| crystal | space group | system | functional | result |
|---|---|---|---|---|
| (001)-oriented triclinic ZnVSF₅ surface | P-1, triclinic | terminated by a half layer of S over a half layer of S and Zn | r²SCAN | out-of-plane displacement of outer sulfur atoms (positive away from the slab centre) 0.09 Å |
| (011)-oriented monoclinic Sr₂P₂S₆ surface | P2₁/c, monoclinic | terminated by SrS over 2 S | r²SCAN | out-of-plane displacement of outer sulfur atoms (positive away from the slab centre) 0.01 Å; out-of-plane displacement of outer strontium atoms (positive away from the slab centre) -0.53 Å |
| (100)-oriented tetragonal lanthanum vanadate surface | I4₁/amd, tetragonal | terminated by O over LaVO₂ | r²SCAN | out-of-plane displacement of outer oxygen atoms (positive away from the slab centre) -0.08 Å |
| orthorhombic palladium silicide (Pd₂Si) | Pnma, orthorhombic | (001)-oriented surface, terminated by Pd over Si | r²SCAN | out-of-plane displacement of outer palladium atoms (positive away from the slab centre) -0.14 Å |
| (10-3)-oriented triclinic Sr₁₃Rh₂ surface | P-1, triclinic | terminated by Sr over Sr₁₁Rh₂ | r²SCAN | out-of-plane displacement of outer strontium atoms (positive away from the slab centre) -0.12 Å |
| Cu2MgSnTe4 | P-42m | (001) surface, ending in half a plane of Cu over 2 Te | r²SCAN+rVV10 | out-of-plane displacement of outer copper atoms (positive away from the slab centre) -1.35 Å |
| (001)-oriented triclinic MnInF₃ surface | P-1, triclinic | terminated by In over F | r²SCAN+U+rVV10 | out-of-plane displacement of outer indium atoms (positive away from the slab centre) 0.05 Å |
| (110)-oriented MgCu2-type BaRh₂ surface | - | terminated by a half layer of Rh over BaRh | r²SCAN | out-of-plane displacement of outer rhodium atoms (positive away from the slab centre) -0.41 Å |
| ThO2 | Fm-3m | (331) surface, ending in O over Th | r²SCAN | out-of-plane displacement of outer oxygen atoms (positive away from the slab centre) -0.07 Å |
| LaCo3Ga2 | P6/mmm | (20-21) surface, ending in half a plane of Ga over 2 Co | r²SCAN | out-of-plane displacement of outer gallium atoms (positive away from the slab centre) 0.07 Å |
| CuTiF6 | P-1 | (100) surface, ending in half a plane of Cu over F | r²SCAN | out-of-plane displacement of outer copper atoms (positive away from the slab centre) -1.41 Å |
| (0001)-oriented rhombohedral CuAsO₃ surface | R-3, rhombohedral | terminated by Cu over 3 O | r²SCAN | out-of-plane displacement of outer copper atoms (positive away from the slab centre) -0.32 Å |
| CuCdF4 | I4/mcm | (112) surface, ending in F over 2 F | r²SCAN | out-of-plane displacement of outer fluorine atoms (positive away from the slab centre) -0.03 Å |
| Ba2Mn3Sb2O2 | I4/mmm | (101) surface, ending in half a plane of MnO over Sb | r²SCAN | out-of-plane displacement of outer manganese atoms (positive away from the slab centre) -0.36 Å; out-of-plane displacement of outer oxygen atoms (positive away from the slab centre) -0.35 Å |
| hexagonal rubidium nickel tribromide (RbNiBr₃) | P6₃/mmc, hexagonal | (11-20)-oriented surface, terminated by Br over RbNiBr | r²SCAN+U+rVV10 | out-of-plane displacement of outer bromine atoms (positive away from the slab centre) -0.07 Å |
| orthorhombic rubidium trisulfide (Rb₂S₃) | Cmc2₁, orthorhombic | (110)-oriented surface, terminated by Rb over S and S | r²SCAN+rVV10 | out-of-plane displacement of outer rubidium atoms (positive away from the slab centre) -0.19 Å |
| (10-10)-oriented hexagonal GaVO₃ surface | P6₃/mmc, hexagonal | terminated by GaO₂ over V₂O₂ | r²SCAN+U | out-of-plane displacement of outer gallium atoms (positive away from the slab centre) -0.13 Å; out-of-plane displacement of outer oxygen atoms (positive away from the slab centre) -0.03 Å |
| monoclinic sodium indium tungstate (NaInW₂O₈) | P2/c, monoclinic | (010)-oriented surface, terminated by 4 O over NaIn | r²SCAN | out-of-plane displacement of outer oxygen atoms (positive away from the slab centre) 0.02 Å |
| orthorhombic tungsten semicarbide (W₂C) | Pnnm, orthorhombic | (101)-oriented surface, terminated by W over C | r²SCAN | out-of-plane displacement of outer tungsten atoms (positive away from the slab centre) -0.32 Å |
| (011)-oriented orthorhombic Ba₂GaSbS₅ surface | Pnma, orthorhombic | terminated by BaS over SbS₂ | r²SCAN+rVV10 | out-of-plane displacement of outer sulfur atoms (positive away from the slab centre) -0.05 Å; out-of-plane displacement of outer barium atoms (positive away from the slab centre) -0.19 Å |
| rhombohedral cesium nonachlorodithallate(III) (Cs₃Tl₂Cl₉) | R-3c, rhombohedral | (11-20)-oriented surface, terminated by 2 Cl over 2 Cs | r²SCAN+rVV10 | out-of-plane displacement of outer chlorine atoms (positive away from the slab centre) -0.01 Å |
| (10-10)-oriented hexagonal manganese(II) telluride surface | - | terminated by Te over 2 Mn | r²SCAN+rVV10 | out-of-plane displacement of outer tellurium atoms (positive away from the slab centre) 0.05 Å |
| (100)-oriented cubic Laves phase ZrNi₂ surface | - | terminated by a half layer of Zr over 2 Ni | r²SCAN | out-of-plane displacement of outer zirconium atoms (positive away from the slab centre) -0.39 Å |
| YTiSi | P4/nmm | (101) surface, ending in Si over Ti | r²SCAN | out-of-plane displacement of outer silicon atoms (positive away from the slab centre) -0.20 Å |